| Compound | Symmetry | System | Theory | Remark | Result |
|---|---|---|---|---|---|
| NiAgAl3 (11-20) | R3m | 5.7-Å-thick slab | BEEF-vdW | doubtful: it includes the strain energy of another functional's geometry | specific surface energy 1.15 J m⁻² |
| NaSnGaF6 | P312 | neutral Cu at an interstitial site (Cu_i), 27-atom host supercell | HSE06 | - | largest atomic shift in the host crystal 0.966 Å |
| BaPtSn3 | I4mm | - | PBEsol | - | density of electronic states g(E) within roughly 0.4 eV on either side of the Fermi level 0.335 states/eV per atom |
| Nb3Si2 | P4/mbm | - | PET-OMAD-S (machine-learned potential) | - | elastic stiffness constant C44 103.9 GPa; Poisson's ratio (Voigt–Reuss–Hill average) 0.271; speed of sound (longitudinal, polycrystalline) 6.466 km s⁻¹; speed of sound (shear waves, polycrystal) 3.624 km s⁻¹; θ_D from elastic constants 480.6 K |
| ordered PbS0.25Se0.75 | C2/m | - | HISS | - | calculated band gap 0.95 eV |
| MnPt3 (0001) | P63/mmc | 6.7-Å-thick slab | r2SCAN | - | WF 5.17 eV |
| LiVF6 | C2/m | - | r2SCAN | - | mean atomic volume 12.6 Å3/atom |
| PtB | I4/mmm | (100) surface, 3.8 Å film | PBEsol | - | WF 5.20 eV |
| InAu5Sb2 | P21/m | In-site Cd (CdIn), 1 in every 4 substituted | SOGGA | - | density of electronic states g(E) within roughly 0.4 eV on either side of the Fermi level 0.367 states/eV per atom |
| Ti2MoCu (1 1 0) | Fm-3m | 8.7-Å-thick slab | PBEsol | - | WF 4.46 eV |
| CsAuH3 (1 0 0) | I4/mmm | 9.3-Å-thick slab | HSE06 | - | conduction band minimum below the vacuum level 1.79 eV |
| HfZrCTe (11-20) | P-3m1 | 7.0-Å-thick slab | HSE06 | - | WF 3.92 eV |